DFT results

Task: estimate the LAK on r2SCAN geometries result for a Zn atom (neighbours O at 1.93, 1.96, 1.96 and 2.01 Å; nearest metal In at 2.98 Å; 2.66 Å from the defect) at interstitial H (charge 0; as H on metal; nearest metals In at 2.4 Å, Zn at 2.7 Å, Zn at 2.8 Å, Zn at 3.0 Å and In at 3.1 Å) in amorphous In-Ga-Zn oxide (In:Ga:Zn = 3:1:2) (remark: a learned potential made the glass; the structure isn't a minimum in HSE06; the isotropic part lacks core polarization; this form is never the stable one in HSE06).
Answer: ⁶⁷Zn Fermi contact coupling constant -6.7 MHz, ⁶⁷Zn hyperfine tensor eigenvalue closest to zero -5.9 MHz, ⁶⁷Zn hyperfine principal value (intermediate in magnitude) -6.7 MHz and largest-magnitude ⁶⁷Zn A-tensor principal component -7.4 MHz

Q: What does r²SCAN give for a Zn atom (neighbours O at 1.94, 1.99, 2.02 and 2.07 Å; nearest metal Ga at 3.00 Å; 3.81 Å from the defect) at interstitial H (charge 0; as H on metal; nearest metals Zn at 1.7 Å, Zn at 1.9 Å, Ga at 2.9 Å, Zn at 3.6 Å and Ga at 3.7 Å) in amorphous Ga-Zn oxide (Ga:Zn = 1:2) (remark: a learned potential made the glass; the structure isn't a minimum in HSE06; the isotropic part lacks core polarization; this form is never the stable one in HSE06)?
A: The ⁶⁷Zn Fermi contact coupling constant is -5.9 MHz, the ⁶⁷Zn hyperfine tensor eigenvalue closest to zero is -4.9 MHz, the ⁶⁷Zn hyperfine principal value (intermediate in magnitude) is -6.0 MHz and the largest-magnitude ⁶⁷Zn A-tensor principal component is -6.9 MHz.

Task: estimate the LAK on r2SCAN geometries result for a Zn atom (neighbours O at 1.88, 1.89 and 1.89 Å; nearest metal In at 3.08 Å; 2.48 Å from the defect) at an O vacancy (charge +1; the missing O was bonded to 1 In and 3 Zn; nearest metals In at 2.0 Å, Zn at 2.4 Å, Zn at 2.5 Å, Zn at 2.7 Å and Zn at 3.7 Å) in amorphous 5:1:6 indium-gallium-zinc oxide (remark: not checked against measurements; a learned potential made the glass; the isotropic part lacks core polarization; this form is never the stable one in HSE06).
Answer: ⁶⁷Zn Fermi contact coupling constant -13.9 MHz, ⁶⁷Zn hyperfine tensor eigenvalue closest to zero -10.4 MHz, ⁶⁷Zn hyperfine principal value (intermediate in magnitude) -14.6 MHz and largest-magnitude ⁶⁷Zn A-tensor principal component -16.6 MHz

Task: estimate the HSE06 on r2SCAN geometries result for a Zn atom (neighbours O at 1.91, 1.98, 1.99 and 2.00 Å; nearest metal In at 2.99 Å; 2.2 Å from the defect) at an O vacancy (charge +1; the missing O was bonded to 2 Ga and 1 Zn; nearest metals Ga at 1.8 Å, Ga at 1.9 Å, Zn at 2.2 Å, Zn at 3.6 Å and Zn at 3.7 Å) in amorphous 1:4:1 indium-gallium-zinc oxide (remark: not checked against measurements; a learned potential made the glass; the isotropic part lacks core polarization; this form is never the stable one in HSE06).
Answer: ⁶⁷Zn Fermi contact coupling constant -3.6 MHz, ⁶⁷Zn hyperfine tensor eigenvalue closest to zero -2.4 MHz, ⁶⁷Zn hyperfine principal value (intermediate in magnitude) -3.2 MHz and largest-magnitude ⁶⁷Zn A-tensor principal component -5.3 MHz

Q: What does HSE06 on r2SCAN geometries give for a Zn atom (neighbours O at 1.97, 2.01, 2.05 and 2.06 Å; nearest metal Zn at 2.79 Å; 4.61 Å from the defect) at an O vacancy (charge +1; the missing O was bonded to 1 Ga and 3 Zn; nearest metals Ga at 1.9 Å, Zn at 2.1 Å, Zn at 2.8 Å, Zn at 3.1 Å and Ga at 3.3 Å) in a-InGaZnO4 obtained at a quenching rate of 3 K ps⁻¹ (remark: not checked against measurements; a learned potential made the glass; it may ionize in a larger cell; the isotropic part lacks core polarization; this form is never the stable one in HSE06)?
A: The ⁶⁷Zn Fermi contact coupling constant is 13.4 MHz, the ⁶⁷Zn hyperfine tensor eigenvalue closest to zero is 12.8 MHz, the ⁶⁷Zn hyperfine principal value (intermediate in magnitude) is 13.0 MHz and the largest-magnitude ⁶⁷Zn A-tensor principal component is 14.5 MHz.

Task: estimate the r²SCAN result for a Zn atom (neighbours O at 1.91 and 1.91 Å; nearest metal Zn at 2.61 Å; 2.23 Å from the defect) with the most spin in its sphere at an O vacancy holding one H (charge 0; as H on metal; the missing O was bonded to 4 Zn; nearest metals Zn at 1.7 Å, Zn at 2.1 Å, Zn at 2.2 Å, Zn at 2.7 Å and Ga at 3.2 Å) in amorphous Ga-Zn oxide (Ga:Zn = 1:5) (remark: not checked against measurements; a learned potential made the glass; it may ionize in a larger cell; the isotropic part lacks core polarization; this form is never the stable one in HSE06).
Answer: ⁶⁷Zn Fermi contact coupling constant 502 MHz, ⁶⁷Zn hyperfine tensor eigenvalue closest to zero 493 MHz, ⁶⁷Zn hyperfine principal value (intermediate in magnitude) 496 MHz and largest-magnitude ⁶⁷Zn A-tensor principal component 516 MHz

Q: What does r²SCAN give for a Zn atom (neighbours O at 1.89, 1.95 and 2.01 Å; nearest metal Ga at 2.62 Å; 2.51 Å from the defect) at an O vacancy holding one H (charge 0; as H on metal; the missing O was bonded to 2 Ga and 1 Zn; nearest metals Ga at 1.6 Å, Ga at 1.9 Å, Zn at 2.5 Å, Zn at 3.0 Å and Zn at 3.3 Å) in amorphous Ga-Zn mixed oxide with a molar Ga-to-Zn ratio of 1:1 (remark: not checked against measurements; a learned potential made the glass; the isotropic part lacks core polarization; this form is never the stable one in HSE06)?
A: The ⁶⁷Zn Fermi contact coupling constant is 110 MHz, the ⁶⁷Zn hyperfine tensor eigenvalue closest to zero is 97.0 MHz, the ⁶⁷Zn hyperfine principal value (intermediate in magnitude) is 100 MHz and the largest-magnitude ⁶⁷Zn A-tensor principal component is 133 MHz.

Q: What does LAK on r2SCAN geometries give for a Zn atom (neighbours O at 1.88, 1.90 and 2.08 Å; H at 1.76 Å; nearest metal Zn at 2.69 Å; 1.76 Å from the defect) at an O vacancy holding two H (charge +1; as two H on metals; the missing O was bonded to 4 Zn; nearest metals Zn at 1.8 Å, Zn at 2.1 Å, Zn at 2.5 Å, Zn at 2.8 Å and Ga at 3.4 Å) in amorphous In-Ga-Zn oxide (In:Ga:Zn = 1:3:6) (remark: a learned potential made the glass; the structure isn't a minimum in HSE06; the isotropic part lacks core polarization; this form is never the stable one in HSE06)?
A: The ⁶⁷Zn Fermi contact coupling constant is -20.3 MHz, the ⁶⁷Zn hyperfine tensor eigenvalue closest to zero is -12.2 MHz, the ⁶⁷Zn hyperfine principal value (intermediate in magnitude) is -20.2 MHz and the largest-magnitude ⁶⁷Zn A-tensor principal component is -28.6 MHz.

Q: What does r²SCAN give for a Zn atom (neighbours O at 1.95, 1.96, 1.97 and 2.01 Å; H at 1.77 Å; nearest metal Zn at 2.92 Å; 1.77 Å from the defect) at interstitial H (charge 0; as H on metal; nearest metals Zn at 1.8 Å, Zn at 2.0 Å, In at 2.4 Å, Zn at 2.6 Å and In at 3.0 Å) in amorphous 1:1:4 indium-gallium-zinc oxide (remark: a learned potential made the glass; the structure isn't a minimum in HSE06; the isotropic part lacks core polarization; this form is never the stable one in HSE06)?
A: The ⁶⁷Zn Fermi contact coupling constant is -54.0 MHz, the ⁶⁷Zn hyperfine tensor eigenvalue closest to zero is -36.9 MHz, the ⁶⁷Zn hyperfine principal value (intermediate in magnitude) is -55.7 MHz and the largest-magnitude ⁶⁷Zn A-tensor principal component is -69.5 MHz.

Task: estimate the LAK on r2SCAN geometries result for a Zn atom (neighbours O at 1.96, 1.97, 1.98 and 2.06 Å; H at 1.85 Å; nearest metal Ga at 2.96 Å; 1.85 Å from the defect) at an O vacancy holding one H (charge 0; as H on metal; the missing O was bonded to 2 Ga and 1 Zn; nearest metals Ga at 1.6 Å, Ga at 1.8 Å, Zn at 2.2 Å, Ga at 2.9 Å and Ga at 3.1 Å) in amorphous Ga-Zn mixed oxide with a molar Ga-to-Zn ratio of 5:1 (remark: not checked against measurements; a learned potential made the glass; it may ionize in a larger cell; the isotropic part lacks core polarization; this form is never the stable one in HSE06).
Answer: ⁶⁷Zn Fermi contact coupling constant 27.8 MHz, ⁶⁷Zn hyperfine tensor eigenvalue closest to zero 25.1 MHz, ⁶⁷Zn hyperfine principal value (intermediate in magnitude) 26.1 MHz and largest-magnitude ⁶⁷Zn A-tensor principal component 32.3 MHz

Task: estimate the r²SCAN result for a Zn atom (neighbours O at 1.89, 2.00, 2.00 and 2.04 Å; H at 1.95 Å; nearest metal Zn at 2.96 Å; 1.95 Å from the defect) at interstitial H (charge 0; as H on metal; nearest metals Zn at 1.7 Å, Zn at 2.0 Å, In at 3.1 Å, Ga at 3.1 Å and Zn at 3.3 Å) in amorphous 2:1:2 indium-gallium-zinc oxide (remark: a learned potential made the glass; the structure isn't a minimum in HSE06; the isotropic part lacks core polarization; this form is never the stable one in HSE06).
Answer: ⁶⁷Zn Fermi contact coupling constant -30.2 MHz, ⁶⁷Zn hyperfine tensor eigenvalue closest to zero -21.0 MHz, ⁶⁷Zn hyperfine principal value (intermediate in magnitude) -30.9 MHz and largest-magnitude ⁶⁷Zn A-tensor principal component -38.7 MHz

Q: What does LAK on r2SCAN geometries give for a Zn atom (neighbours O at 1.90, 1.94 and 1.99 Å; nearest metal Zn at 2.91 Å; 1.95 Å from the defect) at an O vacancy holding one H (charge 0; as H on metal; the missing O was bonded to 2 In, 1 Ga and 1 Zn; nearest metals In at 1.7 Å, Zn at 1.9 Å, Ga at 2.5 Å, In at 2.7 Å and Zn at 3.9 Å) in amorphous 1:2:1 indium-gallium-zinc oxide (remark: not checked against measurements; a learned potential made the glass; the isotropic part lacks core polarization; this form is never the stable one in HSE06)?
A: The ⁶⁷Zn Fermi contact coupling constant is 182 MHz, the ⁶⁷Zn hyperfine tensor eigenvalue closest to zero is 171 MHz, the ⁶⁷Zn hyperfine principal value (intermediate in magnitude) is 174 MHz and the largest-magnitude ⁶⁷Zn A-tensor principal component is 201 MHz.

Task: estimate the LAK on r2SCAN geometries result for a Zn atom (neighbours O at 1.96, 2.04, 2.13, 2.19 and 2.29 Å; nearest metal Zn at 2.77 Å; 4.29 Å from the defect) at interstitial H (charge 0; as H on metal; nearest metals Zn at 1.7 Å, Ga at 2.8 Å, Ga at 2.8 Å, Zn at 3.0 Å and Zn at 3.1 Å) in amorphous 1:3:2 indium-gallium-zinc oxide (remark: a learned potential made the glass; the structure isn't a minimum in HSE06; the isotropic part lacks core polarization; this form is never the stable one in HSE06).
Answer: ⁶⁷Zn Fermi contact coupling constant -1.7 MHz, ⁶⁷Zn hyperfine tensor eigenvalue closest to zero 0.8 MHz, ⁶⁷Zn hyperfine principal value (intermediate in magnitude) -2.5 MHz and largest-magnitude ⁶⁷Zn A-tensor principal component -3.4 MHz

Q: What does LAK on r2SCAN geometries give for a Zn atom (neighbours O at 1.93, 1.93 and 2.02 Å; nearest metal Zn at 2.74 Å; 1.94 Å from the defect) at an O vacancy (charge +1; the missing O was bonded to 4 Zn; nearest metals Zn at 1.9 Å, Zn at 1.9 Å, Zn at 2.0 Å, Zn at 2.1 Å and Zn at 3.5 Å) in amorphous In-Zn mixed oxide with a molar In-to-Zn ratio of 1:5 (remark: not checked against measurements; a learned potential made the glass; it may ionize in a larger cell; the isotropic part lacks core polarization; this form is never the stable one in HSE06)?
A: The ⁶⁷Zn Fermi contact coupling constant is 147 MHz, the ⁶⁷Zn hyperfine tensor eigenvalue closest to zero is 137 MHz, the ⁶⁷Zn hyperfine principal value (intermediate in magnitude) is 140 MHz and the largest-magnitude ⁶⁷Zn A-tensor principal component is 164 MHz.

Task: estimate the HSE06 on r2SCAN geometries result for a Zn atom (neighbours O at 1.97, 2.02, 2.03 and 2.05 Å; H at 1.71 Å; nearest metal Zn at 2.79 Å; 1.71 Å from the defect) at interstitial H (charge 0; as H on metal; nearest metals Zn at 1.7 Å, Zn at 2.1 Å, Zn at 2.5 Å, Zn at 2.8 Å and Zn at 3.1 Å) in amorphous In-Zn mixed oxide with a molar In-to-Zn ratio of 1:3 (remark: a learned potential made the glass; the structure isn't a minimum in HSE06; the isotropic part lacks core polarization; this form is never the stable one in HSE06).
Answer: ⁶⁷Zn Fermi contact coupling constant -41.2 MHz, ⁶⁷Zn hyperfine tensor eigenvalue closest to zero -19.2 MHz, ⁶⁷Zn hyperfine principal value (intermediate in magnitude) -44.7 MHz and largest-magnitude ⁶⁷Zn A-tensor principal component -59.7 MHz

Task: estimate the LAK on r2SCAN geometries result for a Zn atom (neighbours O at 1.90, 1.92, 2.00 and 2.06 Å; nearest metal Zn at 2.76 Å; 4.83 Å from the defect) at an O vacancy (charge +1; the missing O was bonded to 1 In, 1 Ga and 2 Zn; nearest metals In at 1.8 Å, Zn at 2.4 Å, Zn at 2.4 Å, Ga at 2.7 Å and Zn at 3.4 Å) in amorphous In-Ga-Zn oxide (In:Ga:Zn = 1:1:2) (remark: not checked against measurements; a learned potential made the glass; the isotropic part lacks core polarization; this form is never the stable one in HSE06).
Answer: ⁶⁷Zn Fermi contact coupling constant 6.8 MHz, ⁶⁷Zn hyperfine tensor eigenvalue closest to zero 6.1 MHz, ⁶⁷Zn hyperfine principal value (intermediate in magnitude) 6.3 MHz and largest-magnitude ⁶⁷Zn A-tensor principal component 8.0 MHz

Q: What does LAK on r2SCAN geometries give for a Zn atom (neighbours O at 1.99, 2.02, 2.03 and 2.07 Å; H at 2.06 Å; nearest metal Zn at 2.92 Å; 2.06 Å from the defect) at interstitial H (charge 0; as H on metal; nearest metals Zn at 2.0 Å, Zn at 2.1 Å, Ga at 2.8 Å, Zn at 2.9 Å and Ga at 3.0 Å) in amorphous 2:2:1 indium-gallium-zinc oxide (remark: a learned potential made the glass; the isotropic part lacks core polarization; this form is never the stable one in HSE06)?
A: The ⁶⁷Zn Fermi contact coupling constant is -19.0 MHz, the ⁶⁷Zn hyperfine tensor eigenvalue closest to zero is -10.9 MHz, the ⁶⁷Zn hyperfine principal value (intermediate in magnitude) is -21.0 MHz and the largest-magnitude ⁶⁷Zn A-tensor principal component is -25.1 MHz.

Task: estimate the LAK on r2SCAN geometries result for a Zn atom (neighbours O at 1.94, 1.99, 2.02 and 2.02 Å; nearest metal Zn at 2.89 Å; 4.64 Å from the defect) at an O vacancy (charge +1; the missing O was bonded to 2 Ga and 1 Zn; nearest metals Ga at 1.5 Å, Zn at 2.3 Å, Ga at 2.4 Å, Ga at 3.0 Å and Ga at 3.1 Å) in amorphous Ga-Zn oxide (Ga:Zn = 2:1) (remark: not checked against measurements; a learned potential made the glass; the isotropic part lacks core polarization; this form is never the stable one in HSE06).
Answer: ⁶⁷Zn Fermi contact coupling constant 11.2 MHz, ⁶⁷Zn hyperfine tensor eigenvalue closest to zero 10.4 MHz, ⁶⁷Zn hyperfine principal value (intermediate in magnitude) 11.0 MHz and largest-magnitude ⁶⁷Zn A-tensor principal component 12.3 MHz

Q: What does r²SCAN give for a Zn atom (neighbours O at 2.03, 2.04, 2.11, 2.20 and 2.35 Å; H at 1.77 Å; nearest metal Zn at 2.84 Å; 1.77 Å from the defect) at an O vacancy holding one H (charge 0; as H on metal; the missing O was bonded to 1 In, 2 Ga and 1 Zn; nearest metals In at 1.8 Å, Ga at 2.0 Å, Zn at 2.2 Å, Ga at 2.5 Å and Ga at 3.5 Å) in amorphous In-Ga-Zn oxide (In:Ga:Zn = 3:2:1) (remark: not checked against measurements; a learned potential made the glass; it may ionize in a larger cell; the isotropic part lacks core polarization; this form is never the stable one in HSE06)?
A: The ⁶⁷Zn Fermi contact coupling constant is 82.9 MHz, the ⁶⁷Zn hyperfine tensor eigenvalue closest to zero is 75.9 MHz, the ⁶⁷Zn hyperfine principal value (intermediate in magnitude) is 77.6 MHz and the largest-magnitude ⁶⁷Zn A-tensor principal component is 95.4 MHz.